First-principles data

Pt4SiPb3 (Pm), on the lattice of Pt4SiGe3; r²SCAN; mean NN distance 2.490 Å; average distance from the Pb site to its 8 nearest neighbors 2.731 Å
CsMoO3 (Pm-3m), on the lattice of CsMoF3; GGA-PBEsol; mean NN distance 2.318 Å; average distance from the O site to its 2 nearest neighbors 2.140 Å
W2HfSnSe8 (C2/m), on the lattice of W2HfSnS8; GGA-PBEsol; mean NN distance 2.541 Å; average distance from the Se site to its 3 nearest neighbors 2.582 Å
RbLi4La (P6/mmm), -3% uniaxial strain along [0001], other dimensions held; GGA-PBEsol; mean NN distance 3.255 Å; minimum distance from La to its nearest neighbors 3.382 Å; largest La–ligand distance in the first coordination shell 3.382 Å
Au3Ag3Sn2 (Amm2), -3.6% biaxial strain in the (001) plane, other dimensions held; GGA-PBE; mean NN distance 2.871 Å; minimum distance from Au to its nearest neighbors 2.881 Å; largest Au–ligand distance in the first coordination shell 3.013 Å
Au4CoIn2Sn (Pmm2), on the lattice of Au4AgIn2Sn; GGA-PBEsol; mean NN distance 2.760 Å; average distance from the Co site to its 7 nearest neighbors 2.801 Å
SrAg2As2 (P4/nmm), on the lattice of SrPt2As2; GGA-PBEsol; mean NN distance 2.654 Å; mean radius of the first coordination shell around the silver site 2.545 Å
La2FeAlO6 (R-3), +1.6% biaxial strain in the (0001) plane, other dimensions held; GGA-PBEsol; mean NN distance 2.027 Å; minimum distance from Al to its nearest neighbors 1.913 Å; largest Al–ligand distance in the first coordination shell 1.913 Å
Y2BiO2 (I4/mmm), +1.5% biaxial strain in the (001) plane, other dimensions held; GGA-PBEsol; mean NN distance 2.492 Å; minimum distance from Y to its nearest neighbors 2.223 Å; largest Y–ligand distance in the first coordination shell 2.223 Å
ordered BiSbS1.5Se1.5 (R3m), +1.5% uniaxial strain along [1-100], other dimensions held; PBE+D3(BJ); mean NN distance 2.788 Å; minimum distance from S to its nearest neighbors 2.683 Å; largest S–ligand distance in the first coordination shell 2.747 Å
CoZrF6 (Fm-3m), on the lattice of CrZrF6; GGA-PBE; mean NN distance 2.048 Å; average distance from the Co site to its 6 nearest neighbors 2.082 Å
LiCuS (P6_3/mmc), +3% biaxial strain in the (0001) plane, other dimensions held; GGA-PBE; mean NN distance 2.502 Å; minimum distance from S to its nearest neighbors 2.306 Å; largest S–ligand distance in the first coordination shell 2.306 Å
BiVO4 (Cmmm), on the lattice of BiNbO4; r²SCAN; mean NN distance 1.996 Å; average distance from the V site to its 6 nearest neighbors 1.967 Å
pyrochlore AgTaO3 (Fd-3m), +2.4% biaxial strain in the (110) plane, other dimensions held; r²SCAN; mean NN distance 2.128 Å; minimum distance from O to its nearest neighbors 1.965 Å; largest O–ligand distance in the first coordination shell 2.006 Å
ordered In0.5Ga0.5S0.25Se0.75 (R3m), +1.6% biaxial strain in the (0001) plane, other dimensions held; PBE+D3(BJ); mean NN distance 2.559 Å; minimum distance from Se to its nearest neighbors 2.523 Å; largest Se–ligand distance in the first coordination shell 2.636 Å
InTe, sheet, on the lattice of InSe; GGA-PBE; mean NN distance 2.801 Å; thickness excluding van der Waals radii 5.875 Å; average distance from the Te site to its 3 nearest neighbors 2.810 Å
PbSrRu2O6 (Fm-3m), on the lattice of BaSrRu2O6; GGA-PBEsol; mean NN distance 2.136 Å; average distance from the Pb site to its 12 nearest neighbors 2.790 Å
Sc5GaN6 (P4/mmm), +2% biaxial strain in the (001) plane, other dimensions held; GGA-PBEsol; mean NN distance 2.190 Å; minimum distance from N to its nearest neighbors 2.135 Å; largest N–ligand distance in the first coordination shell 2.269 Å
Zr2MnCoSe2 (R3m), -3% biaxial strain in the (0001) plane, other dimensions held; GGA-PBE; mean NN distance 2.472 Å; minimum distance from Zr to its nearest neighbors 2.463 Å; largest Zr–ligand distance in the first coordination shell 2.845 Å
ZrNi4Ag (F-43m), on the lattice of ZrNi4Zn; GGA-PBEsol; mean NN distance 2.493 Å; average distance from the Ag site to its 16 nearest neighbors 2.802 Å
GaB3N2As2 (P3m1), on the lattice of GaB3N2P2; rev-vdW-DF2; mean NN distance 1.823 Å; average distance from the As site to its 3 nearest neighbors 1.865 Å
NiAs-type MoN (P6_3/mmc), +1% uniaxial strain along [0001], other dimensions held; GGA-PBEsol; mean NN distance 2.164 Å; minimum distance from N to its nearest neighbors 2.164 Å; largest N–ligand distance in the first coordination shell 2.164 Å
ordered Zr0.5Ti0.5Se2, 2D sheet, +0.8% biaxial strain in its plane; GGA-PBE; mean NN distance 2.611 Å; thickness excluding van der Waals radii 3.152 Å; minimum distance from Zr to its nearest neighbors 2.689 Å; largest Zr–ligand distance in the first coordination shell 2.691 Å
Ge2SiN4 (Cc), +1.5% biaxial strain in the (001) plane, other dimensions held; GGA-PBEsol; mean NN distance 1.795 Å; minimum distance from N to its nearest neighbors 1.760 Å; largest N–ligand distance in the first coordination shell 1.893 Å
ordered AlP0.5Sb0.5 (R3m), on the lattice of Al2PAs; GGA-PBE; mean NN distance 2.369 Å; average distance from the Sb site to its 4 nearest neighbors 2.528 Å
monoclinic GaAlO3 (C2/m), +1.8% shear strain between [010] and [001]; GGA-PBEsol; mean NN distance 1.807 Å; minimum distance from Ga to its nearest neighbors 1.930 Å; largest Ga–ligand distance in the first coordination shell 2.094 Å
Rb2NaSbI6 (P4/mmm), on the lattice of Rb2AgSbI6; GGA-PBEsol; mean NN distance 3.092 Å; average distance from the Na site to its 6 nearest neighbors 2.996 Å
ordered NbSTe0.5Se0.5 (R3m), +1.5% biaxial strain in the (0001) plane, other dimensions held; PBE+D3(BJ); mean NN distance 2.550 Å; minimum distance from Se to its nearest neighbors 2.628 Å; largest Se–ligand distance in the first coordination shell 2.631 Å
InAl2As3 (P3m1), -3% biaxial strain in the (0001) plane, other dimensions held; r²SCAN; mean NN distance 2.443 Å; minimum distance from In to its nearest neighbors 2.535 Å; largest In–ligand distance in the first coordination shell 2.599 Å
NaLaHf2O6 (I-42m), +2% uniaxial strain along [001], other dimensions held; GGA-PBEsol; mean NN distance 2.171 Å; minimum distance from O to its nearest neighbors 2.064 Å; largest O–ligand distance in the first coordination shell 2.100 Å
Ta2NbRu3 (P4/mmm), -3% biaxial strain in the (001) plane, other dimensions held; GGA-PBE; mean NN distance 2.678 Å; minimum distance from Nb to its nearest neighbors 2.783 Å; largest Nb–ligand distance in the first coordination shell 3.413 Å
Sr2MnCoO6 (P4/mmm), -3% uniaxial strain along [110], other dimensions held; GGA-PBEsol; mean NN distance 2.013 Å; minimum distance from Co to its nearest neighbors 1.851 Å; largest Co–ligand distance in the first coordination shell 1.925 Å